DFT results

amorphous InGaZnO4 (cooled at 3 K/ps), O atom (neighbours Zn at 1.90 Å (which has 4 O), Zn at 1.91 Å (4 O), In at 2.09 Å (4 O); 2.4 Å from the defect) at an O vacancy with one H 4.1 Å away (charge 0; as H on metal; the missing O was bonded to 1 In, 1 Ga and 1 Zn; the metals nearest to the vacant site are In at 2.2 Å, Zn at 2.3 Å, In at 2.5 Å, Zn at 2.5 Å and Zn at 3.2 Å) | DFT (r2SCAN) (remark: a learned potential made the glass; the structure isn't a minimum in HSE06; it may ionize in a larger cell; this form is never the stable one in HSE06) | s-orbital spin population in the atom's PAW sphere 0.005 electrons | p-orbital spin population in the atom's PAW sphere 0.032 electrons